DFT results

- SiGe3 (P3m1), (11-20) surface, 4.0 Å film, hydrogen-capped: PBE computed energy gap 2.60 eV
- CrB4 (Pnnm), (010) surface, 10.9 Å film: r2SCAN mean density of states in a window of roughly ±0.2 eV centred on E_F 0.281 states/eV per atom
- 4H-ZnS (P63mc), (11-20) surface, 9.6 Å film: PBE E_vac − E_VBM 6.15 eV [measured: ZnS (phase not stated): ionisation energy 7.5 eV (photothreshold)]
- ordered W0.5Mo0.5S2 (Pmma), sheet, 2 layers: LDA E_vac − E_VBM 5.59 eV
- metallic rhodium: r2SCAN mean density of states in a window of roughly ±0.4 eV centred on E_F 1.343 states/eV per atom
- Zr5Al2C3 (C2/m), neutral B interstitial, 30-atom cell, from the pure elements: SevenNet-l3i5 (machine-learned potential) formation energy -0.11 eV
- CN2Ti2Zr (I4/mmm), (110) surface, 4.4 Å film: r2SCAN computed energy gap 0.00 eV
- Pb3CdZnSe5 (Cm): AM05 computed energy gap 0.67 eV
- zirconium trialuminide (C2/m), Zn_Al center (site 3 of 3), 1 in 24: PBE mean density of states in a window of roughly ±0.4 eV centred on E_F 0.267 states/eV per atom
- GeSiTi (Fdd2): r2SCAN ΔE_f -0.44 eV atom⁻¹
- ordered Al0.75Ga0.25N (Pm-3m), C_N center (next to 6 Al), 1 in 16: PBEsol (remark: doubtful) cell spin magnetic moment 0.344 μ_B, max. atomic spin moment m_s 0.079 μ_B
- ordered Ga0.5Al0.5Sb (R3m), (11-20) surface, 8.8 Å film: PBE surface energy 0.49 J/m²
- AuPdSn2 (P-3m1): PBEsol mean density of states in a window of roughly ±0.2 eV centred on E_F 0.391 states/eV per atom, average Fermi velocity 8.872 10⁵ m/s
- ordered Ga0.8Al0.2P (R3m), (11-20) surface, 3.9 Å film: HSE03 computed energy gap 2.44 eV
- B27 titanium monosilicide: PBEsol ΔE_f -0.86 eV atom⁻¹ [measured: formation enthalpy -164.6 kJ/mol (298 K)]
- ordered Pb2SnS2Te0.5Se0.5 (C2): PET-OMat-S (machine-learned potential) V/N 28.4 Å3/atom
- S4TaW (P-6m2): LDA mean density of states in a window of roughly ±0.4 eV centred on E_F 0.332 states/eV per atom
- BiSSbTe2, sheet: r2SCAN average distance from each atom to its closest neighbor 2.961 Å, out-of-plane distance between the outermost atoms 6.979 Å, length of lattice vector a 4.214 Å, b 7.322 Å, avg. distance from S to its 6 NNs 2.979 Å
- ordered In0.5Ga0.5S (Pmn2_1), (100) surface, 9.4 Å film: PBE E_vac − E_VBM 5.72 eV
- AsGaIn2P2 (Imm2), (010) surface, 6.1 Å film: r2SCAN E_vac − E_VBM 5.03 eV
- Bi3SbTe6 (Cm), sheet, 2 layers: PBE+D3(BJ) (remark: doubtful) E_vac − E_VBM 4.85 eV
- ordered PbS0.6Se0.4 (Immm), (010) surface, 12.2 Å film: PBEsol CBM depth below vacuum 3.36 eV
- elemental silicon-II: PBEsol mean density of states in a window of roughly ±0.4 eV centred on E_F 0.358 states/eV per atom
- Li2MnN2 (P-3m1), C substituting for N, 4.17% C: r2SCAN+rVV10 cell spin magnetic moment 35 μ_B, max. atomic spin moment m_s 2.967 μ_B
- ordered Sn0.5Ge0.5O2 (P2_1/c): MACE-MPA-0+D3(BJ) (machine-learned potential) V/N 10.9 Å3/atom
- BiSbI6 (P312), sheet, 2 layers: LDA computed minimum vertical band gap 2.060 eV
- LaCo2B2 (I4/mmm), neutral Co vacancy, 25-atom cell: PBEsol mean outward displacement of first-shell atoms from the defect site -0.239 Å, largest displacement of a host atom 0.308 Å
- L12 TiZn3: WC mean density of states in a window of roughly ±0.2 eV centred on E_F 0.777 states/eV per atom, average Fermi velocity 3.577 10⁵ m/s
- PdPt7Se8 (Pm): PET-OMat-S (machine-learned potential) V/N 20.4 Å3/atom
- Cl4MnNi (Cmmm), Li_Ni center, 1 in 4: PBE computed widest band gap in the vicinity of the Fermi level 0.211 eV, computed gap between the highest occupied and lowest unoccupied levels 0.000 eV
- TiTaAl6 (Cmmm): PBEsol mean density of states in a window of roughly ±0.4 eV centred on E_F 0.315 states/eV per atom
- BiCl4Li (C2/m), sheet, 3 layers: HSE06@PBE E_vac − E_VBM 8.10 eV